Simulation summary

* In3Se4 (space group R-3m), neutral In vacancy, site 3a at 0 0 0, In-rich: r2SCAN+rVV10 unrelaxed defect formation energy 0.82 eV
* Sc2Si9B36C (space group Cm), (20-1) surface, ending in 2 Sc over Si, from the bulk band edges: HSE06 hybrid DFT electron affinity χ 3.9 eV
* SrMg4Ag2 (space group P42/mnm), (110) surface, ending in half a plane of Mg over Sr2Ag2: r2SCAN meta-GGA WF 3.2 eV
* Cu2ZnGeTe4 (space group I-42m), (112) surface, ending in Cu2ZnGe over 2 Te: r2SCAN+rVV10 WF 4.5 eV
* CsHO (space group No. 62), Li interstitial, at the allowed chemical potentials that minimize its formation energy: r2SCAN with HSE06 band edges formation energy at the VBM for charge state +1 -2.34 eV
* w-AlN, defect pair of Al-site Si and a N interstitial: HSE06 hybrid DFT (remark: the host may rearrange around Si_Al–N_i(-2)) pair binding energy for Fermi energy at the conduction band edge (positive if bound) 1.89 eV
* (100) Al₂IrO₆ surface (space group No. 136), terminated by 3 O over Al₂Ir: r2SCAN meta-GGA site-projected magnetic moment of the outermost Ir atoms 0.93 μ_B
* I₆Mg₂Ni (space group No. 162): HSE06 hybrid DFT theoretical monolayer band gap 2.93 eV
* Co₂P (space group No. 62): r2SCAN meta-GGA Co–P nearest-neighbor distance 2.12 angstrom
* In₂S₃ (space group No. 8): r2SCAN+rVV10 exfoliation energy per unit area 16.9 meV/Å^2, E_exf 43 meV atom⁻¹, vacuum level difference between the two sides of the monolayer 0.07 eV, layer thickness between outermost atomic planes 6.06 angstrom
* AlCdSSb (space group No. 160), Sb-site O: HSE06 hybrid DFT (remark: further charges may be stable) (+/-) transition level above the valence band 1.02 eV, (+/-) transition level below the conduction band 0.03 eV
* delafossite CuGaO₂ (space group No. 166), O-site C: r2SCAN with HSE06 band edges (-/2-) double acceptor level above the valence band 1.82 eV, (-/2-) double acceptor level below the conduction band 0.63 eV